Simulation summary

- Sr3CaO12 (space group C2), shear strain of +3.6% between the [010] and [001] directions: HSE06 effective mass of electrons 1.25 m₀
- ZrIr2Au (space group P4/mmm), uniaxial [001] strain of -1%: r2SCAN length of lattice vector a 4.109 angstrom, unit-cell edge length c 3.830 angstrom, volumetric mass density 17.28 g/cm³, average distance from each atom to its closest neighbor 2.808 angstrom, d_min(Ir–first shell) 2.808 angstrom, longest Ir–neighbour distance in the first coordination sphere 2.905 angstrom
- Ac2SeH4 (space group R-3m): mBJ effective mass of electrons 0.64 m₀
- RbCr5S8 (space group C2/m), +1.5% biaxial strain in the (001) plane: mTASK maximum spin magnetic moment on a single atom 3.429 μ_B
- Pb3GeS4 (space group Pmn21): r2SCAN hole effective mass mh* harmonically averaged over directions 0.684 m₀
- CN6O (space group Pnma): r2SCAN+D3(BJ) average distance from each atom to its closest neighbor 1.180 angstrom, d_min(C–first shell) 1.217 angstrom, longest C–neighbour distance in the first coordination sphere 1.217 angstrom
- Pb7SnSe8 (space group Fm-3m): mBJ calculated VBM–CBM gap 0.52 eV
- YPt2P2 (space group P4/nmm): HSE06 (remark: doubtful: it includes the strain energy of another functional's geometry) E_f -1.09 eV/atom
- Co2CuIn2 (space group I4/mmm), ε = +2.4% along [100], all other strain components zero: PBEsol+DMFT max. long-lived d moment (PM state) 1.059 μ_B, largest equal-time local magnetic moment of any d shell 1.639 μ_B, ratio of the quasiparticle effective mass to the band mass 3.434
- CTe2 (space group P42/mnm): r2SCAN (remark: doubtful: it includes the strain energy of another functional's geometry) E_f 1.09 eV/atom
- TaCoCu2 (space group Pmmn): SevenNet-l3i5 (machine-learned potential) (remark: without LO-TO splitting) top zone-centre optical mode 220 cm⁻¹
- SrLi6Zn4 (space group P-6m2): r2SCAN+rVV10+SOC volume 19.2 Å³ per atom
- Zr3B4 (space group Immm): r2SCAN length of lattice vector a 3.211 angstrom, lattice parameter b 3.554 angstrom, unit-cell edge length c 14.89 angstrom, volumetric mass density 6.195 g/cm³, average distance from each atom to its closest neighbor 2.149 angstrom
- ZnCdTe2 (space group P-4m2): r2SCAN length of lattice vector a 4.462 angstrom, unit-cell edge length c 12.77 angstrom, volumetric mass density 5.655 g/cm³, average distance from each atom to its closest neighbor 2.725 angstrom, d_min(Cd–first shell) 2.817 angstrom, longest Cd–neighbour distance in the first coordination sphere 2.822 angstrom
- Ca2Mg5Si3 (space group P4mm): r2SCAN volume 22.6 Å³ per atom
- 36H-SiC (space group P3m1): HSE06 calculated lowest direct band-gap energy E_dir 3.941 eV [measured: SiC (cubic, F-43m): smallest direct gap = 6.0 eV (300 K)]